Calculated properties

Crystal, Case, Theory, Remark, Result
"TiN (100), bare", "H2 adsorbed on a full inhibitor layer of methanethiol (bound by MeSH → CH3S* + ½ H2; 6.2 per nm²), 1.78 nm² cell", optB88-vdW//r2SCAN+rVV10, r2SCAN+rVV10 missed its lab check on layers' densities and losses, molecular adsorption energy (negative if bound) -0.08 eV
a-HfO2 slab with 6.7 surface OH per nm², "reaction O-H* + GaMe3 → O-GaMe2* + CH4 (GaMe3 = trimethylgallium) at a full inhibitor layer of butanethiol (bound by BuSH + OH* → C4H9S* + H2O; 3.3 per nm²), less one molecule per cell,, 1.19 nm² cell", HSE06-D3(BJ)//r2SCAN+rVV10, not checked against measurements; one patch of a glass that a learned potential made, "transition-state energy (relative to the separated reactants) -0.04 eV; activation barrier (from the adsorbed state) 1.02 eV; shift of the transition-state energy by the inhibitor (inhibited less uninhibited surface, each at its best site) 0.56 eV; reaction energy (from the separated reactants to the adsorbed products) -0.99 eV; reaction energy (from the separated reactants to the separated products) -0.85 eV"
a-MoO3 with 4.1 OH/nm² (Mo native oxide model), "bis(ethylcyclopentadienyl)ruthenium adsorbed on a full inhibitor layer of (dimethylamino)trimethylsilane (bound by SiMe3(NMe2) + H* → SiC3H9* + C2H7N; 2.7 per nm²), less one molecule per cell,, 1.46 nm² cell", optB88-vdW//r2SCAN+rVV10, not checked against measurements; one patch of a glass that a learned potential made, molecular adsorption energy (negative if bound) -1.52 eV
clean (110) facet of W, "reaction Hf(NMe2)4 → Hf(NMe2)3* + NMe2* (Hf(NMe2)4 = tetrakis(dimethylamido)hafnium) at a full inhibitor layer of dichlorodimethylsilane (bound by SiMe2Cl2 → SiC2H6* + 2 Cl*; 2.0 per nm²), 1.48 nm² cell", r2SCAN+rVV10, "not checked against measurements; the inhibitors move aside, over an unknown barrier", "transition-state energy (relative to the separated reactants) -0.06 eV; activation barrier (from the adsorbed state) 0.80 eV; shift of the transition-state energy by the inhibitor (inhibited less uninhibited surface, each at its best site) 3.53 eV; reaction energy (from the separated reactants to the adsorbed products) -1.01 eV"
a-SiO2 slab with 4.1 surface OH per nm², "(cyclopentadienyl)tris(dimethylamido)hafnium adsorbed on a full inhibitor layer of (dimethylamino)dimethyl(octyl)silane (bound by SiMe2(nOct)(NMe2) + H* → SiC10H23* + C2H7N; 2.8 per nm²), less one molecule per cell,, 1.45 nm² cell", r2SCAN+rVV10, a better pose may have been missed; one patch of a glass that a learned potential made; the reference layer relaxed to a lower form; the slab has a lower form, shortest distance from the molecule's H to an inhibitor's H 2.17 Å; height of the precursor's Hf above the undisturbed layer's top heavy atom -0.9 Å; net Bader charge of the adsorbed molecule 0.02 e
bare Cu(111), "reaction [C6H6N]* + SiH2(NEt2)2 → NEt2* + [C6H6N]SiH2(NEt2) (SiH2(NEt2)2 = bis(diethylamino)silane) at a full inhibitor layer of aniline (bound by aniline → C6H6N* + ½ H2; 5.4 per nm²), 1.48 nm² cell, gas at 10 Pa", transition-state theory on r2SCAN+rVV10, "not checked against measurements; a higher saddle may lie on the way; a surface atom is drawn up, over an unknown barrier; an unconfirmed saddle; the separated products may be too high; the top may be a constrained point on the way into the layer; with estimated vibrations", "log10 of the net rate per site in s⁻¹, ignoring competing reactions (150 °C) -31.7; log10 of the net rate per site in s⁻¹, ignoring competing reactions (250 °C) -26.1; log10 of the net rate per site in s⁻¹, ignoring competing reactions (350 °C) -22.3"
clean (110) facet of Mo, "H2 adsorbed on a full inhibitor layer of trimethoxy(propyl)silane (bound by Si(nPr)(OMe)3 → SiC5H13O2* + CH2O* + ½ H2; 2.0 per nm²), 1.54 nm² cell, gas at 10 Pa", transition-state theory on rev-vdW-DF2//r2SCAN+rVV10, r2SCAN+rVV10 missed its lab check on layers' densities and losses, "log10 of the equilibrium fractional coverage by the intact molecule, ignoring reactions (250 °C) -6.5"
a-Al2O3 slab with 7.2 surface OH per nm², "reaction O-H* + ZnEt2 → O-ZnEt* + C2H6 (ZnEt2 = diethylzinc) at a full inhibitor layer of aniline (bound by aniline + OH* → C6H6N* + H2O; 4.5 per nm²), 1.11 nm² cell, gas at 10 Pa", transition-state theory on optB88-vdW//r2SCAN+rVV10, not checked against measurements; one patch of a glass that a learned potential made; the slab has a lower form; with estimated vibrations, Arrhenius activation energy of the reaction from the adsorbed state (250 °C) 1.99 eV; log10 of the rate constant of the reaction from the adsorbed state in s⁻¹ (250 °C) -7.5; log10 of the reverse rate constant in s⁻¹ (250 °C) -12.5; log10 of the rate constant of desorption of the gaseous product in s⁻¹ (250 °C) 13.0; log10 of the reaction probability per collision (250 °C) -19.9
"wurtzite CoO(0001) with 5.7 bridging OH per nm² (a model of cobalt's native oxide), carrying the product of O-H* + Mo(NMe2)4 → O-Mo(NMe2)3* + HNMe2", "H2 adsorbed, 1.40 nm² cell", r2SCAN+rVV10, the precursor's own reaction is doubtful; the reference surface relaxed to a lower form, shortest distance from the molecule's H to the surface's O 2.47 Å; net Bader charge of the adsorbed molecule -0.01 e
uncovered cubic TaN(100) in a distorted form, "MoCl5 adsorbed on a full inhibitor layer of bis(dimethylamino)dimethylsilane (bound by SiMe2(NMe2)2 → SiC4H12N* + C2H6N*; 1.3 per nm²), less one molecule per cell,, 1.54 nm² cell", optB88-vdW//r2SCAN+rVV10, not checked against measurements; its electronic state is in doubt; the ideal slab's distortion is peculiar to this cell, molecular adsorption energy (negative if bound) -7.72 eV
clean (0001) facet of Ru, "reaction Ru(EtCp)2 → C14H17Ru* + H* (by C-H scission; Ru(EtCp)2 = bis(ethylcyclopentadienyl)ruthenium) at a full inhibitor layer of imidazole (bound by imidazole → C3H3N2* + ½ H2; 4.4 per nm²), 1.57 nm² cell, gas at 10 Pa", transition-state theory on optB88-vdW//r2SCAN+rVV10, "not checked against measurements; the inhibitors move aside, over an unknown barrier; the top may be a constrained point on the way into the layer; with estimated vibrations", Arrhenius activation energy of the reaction from the adsorbed state (250 °C) 1.70 eV; log10 of the rate constant of the reaction from the adsorbed state in s⁻¹ (250 °C) -3.6; log10 of the reverse rate constant in s⁻¹ (250 °C) 9.3; log10 of the reaction probability per collision (250 °C) -13.7
"Si(110), with one H on each top Si atom", "reaction RuCp2 → Ru(C5H5)* + C5H5* (opening one of the surface's Si-Si bonds; RuCp2 = bis(cyclopentadienyl)ruthenium), 1.25 nm² cell", ωB97M-V//r2SCAN+rVV10, not checked against measurements; the product isn't quite the equation's, reaction energy (from the separated reactants to the adsorbed products) 1.04 eV
"Cl/NH-terminated β-Si3N4(0001) (6.0 Cl nm⁻², 6.0 NH nm⁻²)", "reaction N-H* + HfCl4 → N-HfCl3* + HCl, 1.50 nm² cell, gas at 10 Pa", transition-state theory on HSE06-D3(BJ)//r2SCAN+rVV10, r2SCAN+rVV10 missed its lab check on sticking probabilities; a lower path may exist; with estimated vibrations, "log10 of the net rate per site in s⁻¹, ignoring competing reactions (150 °C) -38.0; log10 of the net rate per site in s⁻¹, ignoring competing reactions (250 °C) -30.8; log10 of the net rate per site in s⁻¹, ignoring competing reactions (350 °C) -25.9; log10 of the net rate per site in s⁻¹, ignoring competing reactions (450 °C) -22.4"
clean (0001) facet of Co, "reaction Mo(cht)(CO)3 → C10H7MoO3* + H* (by C-H scission; Mo(cht)(CO)3 = tricarbonyl(cycloheptatriene)molybdenum), 0.84 nm² cell", r2SCAN+rVV10, this method missed its lab check on barriers; a higher saddle may lie on the way; a lower path may exist; crowded by its periodic images; other bonds change too, activation barrier (from the adsorbed state) 1.05 eV; transition-state energy (relative to the separated reactants) -1.83 eV
bare Pt(111), "reaction Ru(dmpd)2 → Ru(dmpd)* + dmpd* (Ru(dmpd)2 = bis(2,4-dimethylpentadienyl)ruthenium), 1.07 nm² cell", r2SCAN+rVV10, not checked against measurements; its electronic state is in doubt, reaction energy (from the separated reactants to the adsorbed products) -3.84 eV